Calculated properties

- gaseous CoCl2(NCMe), name: (acetonitrile)dichlorocobalt: CCSD(T)//ωB97X-D3(BJ) (remark: not checked against measurements; the ion may have a lower form) adiabatic EA (anion relaxes to weakly associated fragments) 2.01 eV